First-principles data

ωB97M-V//ωB97X-D3(BJ) run on gaseous CHCl3, name: trichloromethane finished: change in the cation's energy on relaxing from the neutral's geometry = -0.32 eV
harmonic transition-state theory on optB88-vdW//rev-vdW-DF2 run on splitting of molecularly adsorbed B2 into 2 B adatoms on Al/Ni-terminated NiAl(110) (remark: the same calculation in rev-vdW-DF2 missed its lab check on barriers; the saddle has no imaginary mode on a rigid slab; the surface itself rearranges) finished: log10 of the backward rate constant in s⁻¹ (300 °C, per site at unit coverages) = 4.5
harmonic transition-state theory on RPBE//rev-vdW-DF2 run on reaction Al(acac)(CH3)2* → Al(acac)(CH3)* + CH3* on Rh(211), acac: acetylacetonate (remark: an earlier saddle may be higher; the reactant is unbound in this method, so this means little) finished: log10 of the forward rate constant in s⁻¹ (200 °C) = 12.4, log10 of the forward rate constant in s⁻¹ (300 °C) = 12.4, log10 of the forward rate constant in s⁻¹ (400 °C) = 12.4
transition-state theory on r2SCAN+rVV10 run on a-TiO2 (4.1 OH/nm²), reaction O-H* + HfCl4 → O-HfCl3* + HCl at a full inhibitor layer of trimethoxy(propyl)silane (bound by Si(nPr)(OMe)3 + H* → SiC5H13O2* + CH4O; 2.0 per nm²), less one molecule per cell,, 1.46 nm² slab cell, gas phase at 10 Pa (remark: not checked against measurements; one patch of a glass that a learned potential made; with estimated vibrations) finished: Arrhenius activation energy of desorption of the gaseous product (250 °C) = 0.55 eV, log10 of the prefactor of desorption of the gaseous product in s⁻¹ (250 °C) = 15.8, log10 of the rate constant of desorption of the gaseous product in s⁻¹ (250 °C) = 10.5